First-principles data

We ran PBEsol ΔSCF on r²SCAN+rVV10 geometries on a surface Zn atom (bonded to 3 O, and to Br of the adsorbate; 1.1 Å below the adsorbate-free surface's top heavy atom; one of 2 alike) beside the adsorbed product of the step O-H* + SnBr4 → O-SnBr3* + HBr on hydroxyl-terminated wurtzite ZnO(0001) with bridging OH at a surface density of 5.6 nm⁻² (surface concentration Γ = 0.92 nm⁻²) (remark: its lab check passed, but had no case like this; the slab has an unscreened polarization field; the slab's own field lowers the top's lines by roughly 0.2 eV against the substrate's; the product may have lower forms) and found that its binding energy offset of the zinc 2p3/2 photoemission peak from the substrate's own peak is 0.34 eV.